Simulation summary

r2SCAN+rVV10 gives La₆Ge₂AsSe₃ [C2/m] an As quadrupolar coupling magnitude of 12.4 MHz and a highest pure quadrupole resonance frequency of arsenic of 6.53 MHz. r2SCAN+rVV10 predicts that AlInZnSe₄ [I4̄] has an average volume per atom of 25.2 Å³ per atom. DFT (r2SCAN) predicts that UCuNaS₄ [P2₁/m] has a total magnetic moment per atom of 0.00 μB/atom. r2SCAN with spin–orbit coupling gives CoPd7 [I4/mmm] a magnetocrystalline anisotropy constant of 1.09 MJ/m³, an E_MCA of 0.79 meV per magnetic atom, a magnetocrystalline anisotropy field μ₀H_A of 5.8 T, a magnetic hardness parameter of 2.50, an upper bound on (BH)_max of 43 kJ/m³ and a spin magnetisation of 0.47 T. DFT (r2SCAN) gives HfZrTiNi4As4 [Pm] a shortest Ni–As bond length of 2.37 Å, a shortest Ti–As bond length of 2.50 Å, a shortest Hf–Ni bond length of 2.71 Å and a shortest Zr–As bond length of 2.73 Å. r2SCAN+rVV10 predicts that Cs3LaBr6 [C2/c] has a volumetric mass density of 4.11 g cm⁻³. DFT (r2SCAN) predicts that Ni₄ZrP₂ [P4₂/mnm] has an electronic DOS at the Fermi energy of 0.82 per eV per atom. r2SCAN+U predicts that Fe3O2F2 [Pmma] has a shortest Fe–O bond length of 1.93 Å and a shortest Fe–F bond length of 2.08 Å. DFT (r2SCAN) gives Y2Co2Si2C [C2/m] a logarithmic volume derivative of the magnetic moment of 4.20 and a bulk modulus (K) of 126 GPa. DFT (r2SCAN) predicts that ZnBiAgF₆ [P3̄1c] has a stiffness coefficient c11 of 99.4 GPa, a stiffness coefficient c12 of 77.2 GPa, a stiffness coefficient c13 of 37.2 GPa, a stiffness coefficient c33 of 34.2 GPa, a stiffness coefficient c44 of 11.2 GPa and a stiffness coefficient c15 of 2.6 GPa. hybrid DFT (HSE06) gives Ca5CdO6 [C2/m] a theoretical smallest direct band-gap energy E_g,dir of 4.90 eV and a theoretical band gap in the presence of spin-orbit coupling of 4.75 eV. r2SCAN+U predicts that TiMnBa₂O₆ [Fm3̄m] has an average QTAIM charge of Ba of 1.57 e, an average QTAIM charge of Mn of 2.00 e, an average QTAIM charge of Ti of 2.33 e and an average QTAIM charge of O of -1.25 e.